DFT results

ScCu2In (Fm-3m) (on the lattice of GdCu2In) was studied in HSE12s, where its D(E) averaged from about 0.2 eV below to about 0.2 eV above E_F equals 0.324 states/eV per atom and its mean carrier speed at the Fermi energy equals 7.228 10⁵ m/s. Within r²SCAN+D3(BJ)-ATM, hexagonal Zr2GaN (P63/mmc) (with the lattice vectors of Ti2GaN) is found to have a D(E) averaged from about 0.2 eV below to about 0.2 eV above E_F of 0.249 states/eV per atom. Within WC, tetragonal SrMgAl3 (I-4m2) is found to have a D(E) averaged from about 0.2 eV below to about 0.2 eV above E_F of 0.276 states/eV per atom. kotulskite (PdTe) (uniaxially strained by -0.75% along [0001]) was studied in HISS, where its D(E) averaged from about 0.2 eV below to about 0.2 eV above E_F equals 0.374 states/eV per atom, its strain-induced change in total energy equals 0.431 meV/atom and its tension-positive uniaxial stress equals -0.880 GPa. rhombohedral LaNiPtGa (R3m) was studied in DFT-PBEsol, where its D(E) averaged from about 0.2 eV below to about 0.2 eV above E_F equals 0.608 states/eV per atom, its Voigt–Reuss–Hill shear modulus equals 33.42 GPa, its aggregate Young's modulus Y (VRH) equals 90.13 GPa, its c11 equals 168.1 GPa, its c12 equals 74.47 GPa and its c13 equals 70.07 GPa. tetragonal Nb4CuGa (I422) was studied in SCAN, where its D(E) averaged from about 0.2 eV below to about 0.2 eV above E_F equals 0.750 states/eV per atom. orthorhombic In2B3P2Sb3 (Imm2) was studied in AM05 (remark: doubtful), where its D(E) averaged from about 0.2 eV below to about 0.2 eV above E_F equals 0.190 states/eV per atom. tetragonal Ag2HfZn3 (P4/mmm) (with the lattice vectors of Mg2HfZn3) was studied in MS2, where its D(E) averaged from about 0.2 eV below to about 0.2 eV above E_F equals 0.446 states/eV per atom. Heusler YCu2In (Fm-3m) was studied in MS-PBEl, where its D(E) averaged from about 0.2 eV below to about 0.2 eV above E_F equals 0.344 states/eV per atom and its mean carrier speed at the Fermi energy equals 6.846 10⁵ m/s. PtNi2Co3 (P4/mmm) was studied in DFT (LDA), where its D(E) averaged from about 0.2 eV below to about 0.2 eV above E_F equals 1.317 states/eV per atom, its electron spin polarization in an energy window around E_F equals -74.10 % and its largest single-site spin moment (m_max) equals 1.656 Bohr magnetons. hexagonal LaNiGa (P-6m2) was studied in DFT-r2SCAN, where its D(E) averaged from about 0.2 eV below to about 0.2 eV above E_F equals 0.741 states/eV per atom and its mean carrier speed at the Fermi energy equals 4.331 10⁵ m/s. orthorhombic ZrPd2 (Fddd) was studied in BEEF-vdW, where its D(E) averaged from about 0.2 eV below to about 0.2 eV above E_F equals 0.424 states/eV per atom. trigonal Mg2Hf4CN (P-3m1) was studied in HSE12s, where its D(E) averaged from about 0.2 eV below to about 0.2 eV above E_F equals 0.399 states/eV per atom. Within DFT (LDA), cubic ZrTaNb2 (Fm-3m) is found to have a D(E) averaged from about 0.2 eV below to about 0.2 eV above E_F of 1.615 states/eV per atom and a mean carrier speed at the Fermi energy of 4.632 10⁵ m/s. tetragonal Sc3Zn2Cd (P4/mmm) (with the lattice vectors of Sc3Zn2In) was studied in DFT-PBEsol, where its D(E) averaged from about 0.2 eV below to about 0.2 eV above E_F equals 0.973 states/eV per atom, its directionally averaged bare plasma frequency equals 3.509 eV, its free-carrier plasma energy in the ab plane equals 3.572 eV, its c-axis unscreened plasma energy equals 3.379 eV, its direction-averaged ρλ equals 13.00 10⁻¹⁶ Ω m² and its ρ_0λ within the basal plane equals 12.80 10⁻¹⁶ Ω m². Within DFT-HSE06, Ti3MnFe2 (P4/mmm) (at 8 GPa) is found to have a D(E) averaged from about 0.2 eV below to about 0.2 eV above E_F of 0.229 states/eV per atom, an electron spin polarization in an energy window around E_F of -41.58 % and a largest single-site spin moment (m_max) of 1.272 Bohr magnetons. Within HSEsol+SOC, tetragonal W3Mo5 (P4mm) (remark: doubtful) is found to have a D(E) averaged from about 0.2 eV below to about 0.2 eV above E_F of 0.382 states/eV per atom. Within DFT-HSE06, tetragonal Nb2Rh (I4/mcm) is found to have a D(E) averaged from about 0.2 eV below to about 0.2 eV above E_F of 0.621 states/eV per atom. Within OFR2, hexagonal ScIr3B2 (P6/mmm) is found to have a D(E) averaged from about 0.2 eV below to about 0.2 eV above E_F of 0.326 states/eV per atom. Within AM05, orthorhombic Zr3Sb (Pmmn) is found to have a D(E) averaged from about 0.2 eV below to about 0.2 eV above E_F of 0.988 states/eV per atom. ZrRhNiCu (Pmmm) (+4.5% uniaxial strain along [001]) was studied in WC, where its D(E) averaged from about 0.2 eV below to about 0.2 eV above E_F equals 0.203 states/eV per atom and its mean carrier speed at the Fermi energy equals 3.969 10⁵ m/s. Within DFT-HSE06, cubic Mn8N (Fm-3m) is found to have a D(E) averaged from about 0.2 eV below to about 0.2 eV above E_F of 0.548 states/eV per atom, an electron spin polarization in an energy window around E_F of -53.78 % and a largest single-site spin moment (m_max) of 4.429 Bohr magnetons. cubic Ru2AlSi (Fm-3m) (uniaxially strained by -0.5% along [110]) was studied in DFT (LDA), where its D(E) averaged from about 0.2 eV below to about 0.2 eV above E_F equals 0.434 states/eV per atom and its mean carrier speed at the Fermi energy equals 6.045 10⁵ m/s. Within optB86b-vdW, tetragonal ZrCu2Ga (P4/mmm) is found to have a D(E) averaged from about 0.2 eV below to about 0.2 eV above E_F of 0.852 states/eV per atom and a mean carrier speed at the Fermi energy of 3.674 10⁵ m/s.